Relaxed structures from a DFT study of Zr substituting for Cu at the Σ5 (310)[001] symmetric tilt grain boundary in θ-CuAl2

They can include metastable forms and reference structures, such as a clean host or a free molecule. Learned potentials proposed many of the starting structures, and made any amorphous part.

A slab (112 Al and 56 Cu atoms), relaxed in r2SCAN with the first 28 atoms held:
168
Lattice="9.5995 0 0 -2.3999 9.4891 0 0 0 38.23" pbc="T T F"
Cu -1.171 4.779 16.171
Cu 1.175 4.779 16.171
Cu 3.628 4.779 16.171
Cu 5.974 4.779 16.171
Al 2.402 2.585 16.505
Al 7.201 2.585 16.505
Al 0.002 8.845 16.641
Al 4.801 8.845 16.641
Al 0.002 6.408 18.136
Al 4.801 6.408 18.136
Cu 1.198 1.093 18.152
Cu 3.605 1.093 18.152
Cu 5.998 1.093 18.152
Cu 8.405 1.093 18.152
Al 0.002 3.423 18.158
Al 4.801 3.423 18.158
Al 2.402 5.254 18.166
Al 7.201 5.254 18.166
Al 2.402 8.339 18.163
Al 7.201 8.339 18.163
Al 0.002 8.835 19.67
Al 4.801 8.835 19.67
Al 2.402 2.576 19.808
Al 7.201 2.576 19.808
Cu -1.171 4.767 20.154
Cu 1.176 4.767 20.154
Cu 3.628 4.767 20.154
Cu 5.975 4.767 20.154
Al 7.142 6.7 5.666
Al 2.477 0.078 6.526
Al 0.162 6.912 6.577
Al 4.615 6.942 6.613
Cu -1.198 4.825 6.731
Cu 1.201 4.713 6.826
Cu 3.583 4.699 6.838
Cu 5.966 4.796 6.762
Al -0.014 2.648 7.206
Al 4.816 2.63 7.229
Al 2.575 8.79 7.166
Al 7.069 8.835 7.158
Al 7.208 3.23 8.327
Al 2.39 6.312 8.32
Al 2.393 3.164 8.377
Al 7.189 6.353 8.39
Cu 1.22 0.938 8.569
Cu 3.629 0.956 8.633
Cu 8.404 1.003 8.639
Cu 6.029 1.012 8.666
Al -0.021 5.054 9.023
Al 4.808 5.066 9.03
Al 0.034 8.227 8.969
Al 4.817 8.304 8.96
Al 0.017 2.603 10.163
Al 4.796 2.606 10.187
Al 2.42 8.938 10.293
Al 7.222 8.944 10.282
Cu 3.606 6.701 10.539
Cu -1.188 6.705 10.562
Cu 1.217 6.685 10.555
Cu 6.004 6.712 10.568
Al 2.414 4.437 10.762
Al 7.208 4.452 10.758
Al 2.411 1.24 10.86
Al 7.221 1.238 10.885
Al 4.81 5.123 12.145
Al 0.012 8.333 12.11
Al 4.803 8.33 12.114
Al 0.009 5.125 12.152
Cu 1.203 2.877 12.401
Cu 3.607 2.881 12.413
Cu 6.009 2.886 12.41
Cu 8.403 2.889 12.409
Al 0.006 0.64 12.697
Al 4.805 0.639 12.701
Al 2.406 6.971 12.786
Al 7.206 6.972 12.785
Al 2.402 4.535 13.94
Al 7.199 4.541 13.948
Al 7.203 1.347 14.064
Al 2.402 1.351 14.074
Cu -1.193 8.601 14.365
Cu 1.198 8.598 14.371
Cu 3.606 8.6 14.365
Cu 6 8.599 14.368
Al 0.004 6.341 14.544
Al 4.803 6.339 14.544
Al 0.003 3.152 14.631
Al 4.801 3.156 14.633
Al 0 0.767 15.908
Al 4.799 0.769 15.908
Al 2.404 6.983 15.897
Al 7.2 6.984 15.893
Al 0.001 0.749 20.407
Al 4.801 0.748 20.407
Al 2.403 6.971 20.435
Al 7.202 6.972 20.434
Al 0.005 3.14 21.677
Al 4.803 3.139 21.676
Al 0.001 6.321 21.793
Al 4.801 6.321 21.792
Cu -1.194 8.581 21.954
Cu 1.199 8.581 21.956
Cu 3.605 8.581 21.954
Cu 5.999 8.581 21.955
Al 2.402 1.328 22.243
Al 7.202 1.327 22.242
Al 2.401 4.529 22.381
Al 7.199 4.53 22.381
Al 0.004 0.617 23.63
Al 4.804 0.617 23.63
Al 2.407 6.954 23.563
Al 7.208 6.955 23.564
Cu 1.206 2.86 23.894
Cu 3.602 2.862 23.892
Cu 6.005 2.859 23.894
Cu 8.402 2.862 23.892
Al 0.004 5.107 24.183
Al 4.804 5.107 24.182
Al 0.003 8.297 24.217
Al 4.803 8.297 24.216
Al 2.408 1.219 25.433
Al 7.207 1.218 25.432
Al 2.406 4.424 25.535
Al 7.206 4.425 25.535
Cu -1.191 6.674 25.814
Cu 1.207 6.674 25.808
Cu 3.609 6.674 25.812
Cu 6.007 6.674 25.808
Al 7.207 8.913 26.049
Al 0.006 2.602 26.122
Al 4.805 2.602 26.123
Al 2.408 8.913 26.05
Al 0.008 5.011 27.338
Al 4.808 5.012 27.338
Al 4.812 8.229 27.45
Al 0.012 8.229 27.451
Cu 1.213 0.977 27.671
Cu 3.605 0.978 27.67
Cu 6.013 0.977 27.671
Cu 8.405 0.977 27.669
Al 2.406 3.211 27.943
Al 7.205 3.21 27.943
Al 2.405 6.376 28.046
Al 7.204 6.376 28.047
Al 0.006 2.525 29.247
Al 4.806 2.525 29.246
Al 2.41 8.836 29.19
Al 7.209 8.836 29.189
Cu -1.189 4.747 29.59
Cu 1.201 4.748 29.586
Cu 3.61 4.747 29.589
Cu 6.001 4.747 29.586
Al 2.406 0.631 29.932
Al 7.206 0.631 29.931
Al 0.004 6.982 29.865
Al 4.803 6.981 29.863
Al 2.404 6.386 31.031
Al 7.203 6.385 31.031
Al 7.21 3.05 31.089
Al 2.41 3.051 31.089
Cu -1.207 8.52 31.419
Cu 1.215 8.518 31.419
Cu 3.593 8.52 31.419
Cu 6.014 8.518 31.418
Al -0.004 1.198 31.631
Al 4.8 1.198 31.633
Al 0.012 3.914 31.704
Al 4.811 3.915 31.703

A slab (112 Al, 55 Cu and 1 Zr atoms), relaxed in r2SCAN with the first 28 atoms held:
168
Lattice="9.5995 0 0 -2.3999 9.4891 0 0 0 38.23" pbc="T T F"
Cu -1.171 4.779 16.171
Cu 1.175 4.779 16.171
Cu 3.628 4.779 16.171
Cu 5.974 4.779 16.171
Al 2.402 2.585 16.505
Al 7.201 2.585 16.505
Al 0.002 8.845 16.641
Al 4.801 8.845 16.641
Al 0.002 6.408 18.136
Al 4.801 6.408 18.136
Cu 1.198 1.093 18.152
Cu 3.605 1.093 18.152
Cu 5.998 1.093 18.152
Cu 8.405 1.093 18.152
Al 0.002 3.423 18.158
Al 4.801 3.423 18.158
Al 2.402 5.254 18.166
Al 7.201 5.254 18.166
Al 2.402 8.339 18.163
Al 7.201 8.339 18.163
Al 0.002 8.835 19.67
Al 4.801 8.835 19.67
Al 2.402 2.576 19.808
Al 7.201 2.576 19.808
Cu -1.171 4.767 20.154
Cu 1.176 4.767 20.154
Cu 3.628 4.767 20.154
Cu 5.975 4.767 20.154
Al -0.694 7.225 6.221
Al 2.409 1.939 6.314
Zr 1.424 5.342 6.303
Al 4.669 9.402 6.449
Al 4.171 6.618 6.548
Cu 3.766 4.1 6.556
Al 5.139 2.04 6.662
Al -2.194 9.297 6.726
Cu 5.994 4.752 6.822
Cu -1.215 4.879 6.814
Al 1.946 8.436 6.78
Al 0.022 2.798 7.144
Al 7.139 6.52 8.227
Al 7.162 3.151 8.296
Cu 3.633 0.907 8.441
Cu 8.44 0.944 8.499
Al 2.4 3.401 8.53
Cu 6.043 0.864 8.63
Cu 1.26 1.084 8.617
Al 2.426 6.372 8.614
Al -0.022 8.208 8.831
Al 0.075 5.142 8.93
Al 4.798 8.133 8.87
Al 4.803 5.037 9.002
Al 4.839 2.535 10.087
Al 0.011 2.666 10.135
Al 2.393 8.929 10.248
Al 7.238 8.97 10.203
Cu -1.179 6.723 10.503
Cu 6.044 6.71 10.516
Al 7.238 4.446 10.698
Cu 3.648 6.711 10.655
Cu 1.19 6.751 10.665
Al 7.265 1.224 10.82
Al 2.433 1.26 10.81
Al 2.425 4.524 10.905
Al 4.828 8.344 12.122
Al -0.004 8.379 12.119
Al -0.022 5.145 12.169
Al 4.87 5.121 12.165
Cu 1.224 2.884 12.41
Cu 3.631 2.875 12.381
Cu 6.027 2.871 12.361
Cu 8.424 2.891 12.369
Al 0.014 0.644 12.676
Al 4.822 0.637 12.675
Al 2.413 6.989 12.839
Al 7.231 6.976 12.763
Al 7.215 4.534 13.928
Al 2.408 4.525 13.955
Al 2.415 1.362 14.064
Al 7.226 1.365 14.056
Cu -1.192 8.608 14.365
Cu 1.203 8.622 14.371
Cu 3.613 8.625 14.383
Cu 6.007 8.601 14.357
Al 4.798 6.348 14.548
Al 0.004 3.152 14.622
Al 4.816 3.163 14.607
Al -0.002 6.35 14.559
Al 0.001 0.774 15.906
Al 4.798 0.786 15.911
Al 2.401 6.986 15.89
Al 7.2 6.988 15.896
Al -0.002 0.748 20.406
Al 4.798 0.748 20.406
Al 2.398 6.97 20.434
Al 7.196 6.972 20.432
Al 0.003 3.138 21.675
Al 4.801 3.139 21.676
Al 0 6.319 21.793
Al 4.8 6.321 21.792
Cu -1.197 8.579 21.954
Cu 1.196 8.579 21.958
Cu 3.603 8.579 21.953
Cu 5.997 8.58 21.959
Al 2.4 1.325 22.243
Al 7.199 1.324 22.244
Al 2.4 4.529 22.381
Al 7.199 4.528 22.381
Al 0.001 0.614 23.632
Al 4.801 0.615 23.631
Al 2.404 6.953 23.565
Al 7.204 6.953 23.565
Cu 1.203 2.857 23.893
Cu 3.599 2.859 23.893
Cu 6.002 2.858 23.892
Cu 8.4 2.861 23.892
Al 0.002 5.105 24.184
Al 4.801 5.106 24.183
Al 0.001 8.295 24.218
Al 4.8 8.296 24.217
Al 2.405 1.217 25.435
Al 7.204 1.218 25.433
Al 2.402 4.422 25.536
Al 7.202 4.422 25.535
Cu -1.195 6.672 25.813
Cu 1.203 6.671 25.81
Cu 3.605 6.672 25.813
Cu 6.003 6.671 25.81
Al 0.003 2.6 26.123
Al 4.803 2.599 26.123
Al 2.403 8.911 26.05
Al 7.203 8.911 26.051
Al 0.005 5.011 27.339
Al 4.804 5.009 27.338
Al 0.008 8.226 27.451
Al 4.807 8.226 27.452
Cu 1.209 0.974 27.672
Cu 3.601 0.975 27.672
Cu 6.009 0.974 27.671
Cu 8.401 0.975 27.671
Al 2.401 3.208 27.944
Al 7.201 3.208 27.942
Al 2.401 6.374 28.047
Al 7.2 6.374 28.047
Al 0.001 2.522 29.248
Al 4.802 2.522 29.247
Al 2.408 8.833 29.192
Al 7.207 8.834 29.192
Cu -1.193 4.744 29.588
Cu 1.198 4.744 29.59
Cu 3.607 4.744 29.588
Cu 5.997 4.745 29.588
Al 2.405 0.627 29.932
Al 7.205 0.626 29.932
Al 0.002 6.979 29.864
Al 4.802 6.98 29.865
Al 2.402 6.385 31.028
Al 7.202 6.385 31.028
Al 2.406 3.046 31.089
Al 7.206 3.047 31.088
Cu -1.207 8.517 31.421
Cu 1.214 8.517 31.42
Cu 3.593 8.517 31.422
Cu 6.014 8.517 31.421
Al 0.003 1.195 31.635
Al 4.803 1.195 31.634
Al 0.006 3.91 31.704
Al 4.807 3.91 31.704

A slab (112 Al, 55 Cu and 1 Zr atoms), relaxed in r2SCAN with the first 28 atoms held:
168
Lattice="9.5995 0 0 -2.3999 9.4891 0 0 0 38.23" pbc="T T F"
Cu -1.171 4.779 16.171
Cu 1.175 4.779 16.171
Cu 3.628 4.779 16.171
Cu 5.974 4.779 16.171
Al 2.402 2.585 16.505
Al 7.201 2.585 16.505
Al 0.002 8.845 16.641
Al 4.801 8.845 16.641
Al 0.002 6.408 18.136
Al 4.801 6.408 18.136
Cu 1.198 1.093 18.152
Cu 3.605 1.093 18.152
Cu 5.998 1.093 18.152
Cu 8.405 1.093 18.152
Al 0.002 3.423 18.158
Al 4.801 3.423 18.158
Al 2.402 5.254 18.166
Al 7.201 5.254 18.166
Al 2.402 8.339 18.163
Al 7.201 8.339 18.163
Al 0.002 8.835 19.67
Al 4.801 8.835 19.67
Al 2.402 2.576 19.808
Al 7.201 2.576 19.808
Cu -1.171 4.767 20.154
Cu 1.176 4.767 20.154
Cu 3.628 4.767 20.154
Cu 5.975 4.767 20.154
Zr 1.392 4.628 6.054
Al 2.321 1.255 6.409
Al -0.077 7.042 6.51
Al 4.765 9.469 6.527
Al 4.904 6.85 6.562
Cu -1.139 4.694 6.78
Cu 6.083 4.698 6.84
Cu 3.755 4.771 6.887
Al 2.109 8.983 6.947
Al -2.159 8.927 7.003
Al -0.019 2.473 7.081
Al 4.745 2.557 7.077
Al 7.276 6.409 8.226
Al 2.413 6.452 8.168
Al 7.196 3.147 8.345
Al 2.352 3.287 8.416
Cu 5.975 0.943 8.582
Cu 8.384 0.925 8.591
Cu 3.564 1.029 8.708
Cu 1.192 0.99 8.75
Al 0.159 5.081 8.829
Al 4.803 8.196 8.941
Al 0.005 8.276 8.939
Al 4.859 5.053 9.071
Al 4.799 2.593 10.19
Al -0.028 2.654 10.16
Al 2.406 8.928 10.258
Al 7.204 8.91 10.282
Cu -1.158 6.654 10.497
Cu 1.231 6.693 10.502
Cu 3.614 6.695 10.517
Cu 6.051 6.694 10.527
Al 7.219 4.434 10.74
Al 2.415 4.465 10.803
Al 2.386 1.236 10.934
Al 7.194 1.222 10.857
Al 0.011 5.138 12.14
Al 4.825 5.137 12.145
Al 0.022 8.291 12.103
Al 4.819 8.313 12.095
Cu 1.196 2.899 12.424
Cu 3.597 2.893 12.428
Cu 6.002 2.881 12.412
Cu 8.397 2.881 12.391
Al -0.002 0.639 12.689
Al 4.801 0.639 12.685
Al 2.421 6.969 12.756
Al 7.225 6.962 12.758
Al 7.201 4.538 13.939
Al 2.399 4.55 13.95
Al 2.394 1.346 14.069
Al 7.202 1.351 14.07
Cu -1.195 8.595 14.354
Cu 1.201 8.593 14.362
Cu 3.606 8.602 14.354
Cu 5.999 8.596 14.365
Al 0.001 6.337 14.543
Al 4.8 6.341 14.539
Al -0.002 3.157 14.631
Al 4.8 3.151 14.637
Al 0 0.764 15.906
Al 4.798 0.763 15.907
Al 2.402 6.984 15.89
Al 7.203 6.984 15.892
Al 0 0.747 20.406
Al 4.8 0.748 20.407
Al 2.401 6.97 20.433
Al 7.2 6.971 20.434
Al 0.005 3.139 21.675
Al 4.803 3.139 21.675
Al 0.002 6.319 21.792
Al 4.801 6.32 21.791
Cu -1.194 8.579 21.956
Cu 1.199 8.579 21.956
Cu 3.606 8.58 21.954
Cu 5.999 8.58 21.957
Al 2.402 1.326 22.243
Al 7.203 1.326 22.243
Al 2.401 4.53 22.38
Al 7.201 4.53 22.381
Al 0.004 0.617 23.63
Al 4.803 0.616 23.63
Al 2.409 6.954 23.565
Al 7.208 6.954 23.566
Cu 1.206 2.859 23.893
Cu 3.603 2.861 23.893
Cu 6.006 2.859 23.891
Cu 8.403 2.863 23.892
Al 0.005 5.107 24.183
Al 4.804 5.107 24.183
Al 0.005 8.298 24.218
Al 4.803 8.297 24.217
Al 2.409 1.219 25.434
Al 7.209 1.219 25.432
Al 2.407 4.424 25.535
Al 7.206 4.425 25.534
Cu -1.19 6.674 25.813
Cu 1.208 6.673 25.808
Cu 3.61 6.674 25.814
Cu 6.008 6.674 25.809
Al 2.409 8.914 26.049
Al 7.21 8.914 26.05
Al 0.008 2.603 26.123
Al 4.808 2.603 26.122
Al 0.011 5.013 27.339
Al 4.811 5.011 27.338
Al 0.014 8.23 27.45
Al 4.813 8.229 27.451
Cu 1.216 0.978 27.672
Cu 3.608 0.978 27.671
Cu 6.015 0.978 27.67
Cu 8.407 0.978 27.669
Al 2.408 3.211 27.944
Al 7.208 3.212 27.943
Al 2.407 6.376 28.047
Al 7.207 6.376 28.046
Al 0.008 2.526 29.246
Al 4.808 2.526 29.246
Al 2.415 8.837 29.19
Al 7.214 8.836 29.19
Cu -1.186 4.748 29.589
Cu 1.204 4.748 29.589
Cu 3.614 4.748 29.588
Cu 6.004 4.748 29.587
Al 2.412 0.631 29.931
Al 7.211 0.631 29.931
Al 0.009 6.982 29.864
Al 4.807 6.982 29.864
Al 2.408 6.387 31.03
Al 7.208 6.388 31.026
Al 2.413 3.05 31.089
Al 7.212 3.051 31.088
Cu -1.2 8.52 31.419
Cu 1.221 8.52 31.419
Cu 3.6 8.52 31.42
Cu 6.02 8.52 31.419
Al 0.009 1.199 31.632
Al 4.81 1.199 31.631
Al 0.014 3.913 31.704
Al 4.814 3.914 31.704

A slab (112 Al, 55 Cu and 1 Zr atoms), relaxed in r2SCAN with the first 28 atoms held:
168
Lattice="9.5995 0 0 -2.3999 9.4891 0 0 0 38.23" pbc="T T F"
Cu -1.171 4.779 16.171
Cu 1.175 4.779 16.171
Cu 3.628 4.779 16.171
Cu 5.974 4.779 16.171
Al 2.402 2.585 16.505
Al 7.201 2.585 16.505
Al 0.002 8.845 16.641
Al 4.801 8.845 16.641
Al 0.002 6.408 18.136
Al 4.801 6.408 18.136
Cu 1.198 1.093 18.152
Cu 3.605 1.093 18.152
Cu 5.998 1.093 18.152
Cu 8.405 1.093 18.152
Al 0.002 3.423 18.158
Al 4.801 3.423 18.158
Al 2.402 5.254 18.166
Al 7.201 5.254 18.166
Al 2.402 8.339 18.163
Al 7.201 8.339 18.163
Al 0.002 8.835 19.67
Al 4.801 8.835 19.67
Al 2.402 2.576 19.808
Al 7.201 2.576 19.808
Cu -1.171 4.767 20.154
Cu 1.176 4.767 20.154
Cu 3.628 4.767 20.154
Cu 5.975 4.767 20.154
Al 2.412 0.14 6.516
Al 7.211 0.142 6.514
Al 0.008 6.918 6.589
Al 4.804 6.918 6.589
Cu -1.179 4.749 6.794
Cu 1.2 4.75 6.793
Cu 3.62 4.749 6.795
Cu 6 4.751 6.793
Al 2.413 8.763 7.134
Al 7.211 8.764 7.136
Al 0.01 2.616 7.182
Al 4.81 2.618 7.187
Al 7.21 3.214 8.35
Al 2.412 6.345 8.289
Al 7.211 6.344 8.288
Al 2.408 3.213 8.351
Cu 1.214 0.977 8.627
Cu 3.605 0.978 8.627
Cu 6.014 0.978 8.627
Cu 8.404 0.978 8.627
Al 0.015 5.064 9.024
Al 4.814 5.065 9.024
Al 0.011 8.247 8.975
Al 4.811 8.247 8.975
Al 0.003 2.601 10.167
Al 4.803 2.602 10.168
Al 2.411 8.93 10.277
Al 7.21 8.93 10.274
Cu -1.19 6.698 10.546
Cu 1.216 6.698 10.548
Cu 3.61 6.697 10.547
Cu 6.016 6.698 10.548
Al 2.411 4.45 10.761
Al 7.211 4.45 10.759
Al 2.406 1.223 10.88
Al 7.207 1.223 10.879
Al 0.007 5.127 12.142
Al 4.808 5.127 12.144
Al 0.008 8.323 12.116
Al 4.807 8.322 12.116
Cu 1.205 2.884 12.4
Cu 3.602 2.884 12.404
Cu 6.005 2.884 12.4
Cu 8.402 2.884 12.404
Al 0.003 0.636 12.688
Al 4.802 0.637 12.692
Al 2.411 6.973 12.779
Al 7.211 6.974 12.778
Al 2.4 4.537 13.942
Al 7.198 4.538 13.943
Al 2.401 1.349 14.066
Al 7.202 1.349 14.066
Cu -1.194 8.601 14.369
Cu 1.2 8.598 14.369
Cu 3.605 8.601 14.37
Cu 6 8.6 14.367
Al 0.001 6.338 14.538
Al 4.803 6.339 14.541
Al 0.002 3.155 14.627
Al 4.801 3.154 14.628
Al -0.001 0.769 15.908
Al 4.799 0.77 15.908
Al 2.401 6.983 15.895
Al 7.2 6.984 15.892
Al 0 0.771 20.402
Al 4.803 0.756 20.406
Al 2.404 6.975 20.431
Al 7.191 6.972 20.431
Al 0.004 3.147 21.696
Al 4.795 3.144 21.694
Al 0.003 6.33 21.768
Al 4.796 6.321 21.8
Cu -1.196 8.595 21.924
Cu 1.198 8.581 21.949
Cu 5.99 8.598 21.94
Cu 3.599 8.586 21.965
Al 2.391 1.338 22.256
Al 7.187 1.339 22.252
Al 2.397 4.53 22.385
Al 7.197 4.521 22.379
Al 7.192 6.967 23.499
Al -0.003 0.623 23.607
Al 4.788 0.631 23.617
Al 2.42 6.953 23.585
Cu 1.192 2.874 23.936
Cu 3.586 2.869 23.907
Cu 5.989 2.872 23.921
Cu 8.391 2.863 23.921
Al 0.05 5.101 24.152
Al 4.777 5.107 24.197
Al 0.017 8.289 24.174
Al 4.795 8.31 24.22
Al 2.371 1.21 25.4
Al 7.176 1.219 25.462
Al 7.199 4.441 25.525
Al 2.417 4.389 25.63
Cu -1.156 6.649 25.66
Cu 6.006 6.691 25.741
Cu 1.233 6.641 25.845
Cu 3.607 6.657 25.877
Al 2.433 8.899 26
Al 7.128 8.919 26.008
Al -0.039 2.623 26.174
Al 4.776 2.602 26.153
Al -0.041 8.307 27.188
Al 4.888 5.044 27.349
Al 0.143 4.971 27.52
Cu 3.567 0.942 27.607
Cu 1.153 0.965 27.627
Al 4.799 8.113 27.586
Cu 5.969 0.92 27.678
Cu 8.369 0.916 27.734
Al 7.37 6.435 27.78
Al 7.094 3.237 27.95
Al 2.409 3.253 28.097
Al 2.516 6.258 28.215
Al -0.02 2.586 29.185
Al 2.508 8.809 29.346
Al -0.03 7.022 29.438
Al 7.071 8.769 29.364
Al 4.582 2.147 29.454
Cu 8.21 4.848 29.549
Cu 3.917 4.643 29.626
Al 2.364 0.35 29.682
Al 7.151 1.161 29.879
Al 5.971 6.034 29.903
Cu 6.188 3.641 30.442
Zr 1.258 4.758 30.564
Al 3.54 6.738 30.975
Cu 1.206 7.696 31.396
Cu 5.999 7.817 31.491
Al 8.427 3.376 31.628
Cu -1.23 8.94 31.61
Cu 3.74 9.105 31.637
Al 1.266 2.031 31.688
Al 3.688 3.329 31.696
Al -1.275 6.357 31.694
Al 3.76 0.594 31.947
Al 8.517 0.644 32.144
Al 6.074 2.02 32.265
